Calculated properties

Formula & Space group & Method & Result & measured \\
\hline
Zr3InB & Pm-3m & HISS & Poisson's ratio (Hill average) 0.195 & - \\
Sr3AlO & Pm-3m, No. 221 & PBEsol & Poisson's ratio (Hill average) 0.281; longitudinal speed of sound in a polycrystal 4.374 km/s; transverse speed of sound in a polycrystal 2.415 km/s; elastic Debye temperature 267.6 K & - \\
Rb2MgCdF6 & Fm-3m & PBEsol & Poisson's ratio (Hill average) 0.287; longitudinal speed of sound in a polycrystal 4.886 km/s; transverse speed of sound in a polycrystal 2.672 km/s; elastic Debye temperature 359.1 K & - \\
Ba2HfNbO6 & Fm-3m & PBEsol & Poisson's ratio (Hill average) 0.271; longitudinal speed of sound in a polycrystal 6.350 km/s; transverse speed of sound in a polycrystal 3.558 km/s; elastic Debye temperature 490.8 K & - \\
VMnAl2 & F-43m & PBEsol & Poisson's ratio (Hill average) 0.342; longitudinal speed of sound in a polycrystal 7.058 km/s; transverse speed of sound in a polycrystal 3.457 km/s; elastic Debye temperature 496.8 K & - \\
ScWCr4 & F-43m, No. 216 & PBEsol & Poisson's ratio (Hill average) 0.330 & - \\
Sr2TaNbO6 & Fm-3m & SevenNet-l3i5 (machine-learned potential) & Poisson's ratio (Hill average) 0.329; longitudinal speed of sound in a polycrystal 6.221 km/s; transverse speed of sound in a polycrystal 3.139 km/s; elastic Debye temperature 439.0 K & - \\
Co3NiAg2Al6 & I4mm, No. 107 & r2SCAN & Poisson's ratio (Hill average) 0.271; longitudinal speed of sound in a polycrystal 6.133 km/s; transverse speed of sound in a polycrystal 3.438 km/s; elastic Debye temperature 483.3 K & - \\
fcc platinum & - & r2SCAN & Poisson's ratio (Hill average) 0.408; longitudinal speed of sound in a polycrystal 4.042 km/s; transverse speed of sound in a polycrystal 1.592 km/s; elastic Debye temperature 216.2 K & Poisson's ratio 0.39, longitudinal speed of sound 3900 m/s, or 3.9 km/s (298 K), transverse speed of sound 1690 m/s (fcc), Debye temperature 240 K (low-temperature value) \\
YbPd2 & Fd-3m, No. 227 & SevenNet-l3i5 (machine-learned potential) & Poisson's ratio (Hill average) 0.366; longitudinal speed of sound in a polycrystal 3.642 km/s; transverse speed of sound in a polycrystal 1.676 km/s; elastic Debye temperature 211.4 K & - \\
YFe4P12 & Im-3 & PBEsol & Poisson's ratio (Hill average) 0.217 & - \\
CaYAuSn & F-43m, No. 216 & PBEsol & Poisson's ratio (Hill average) 0.301 & - \\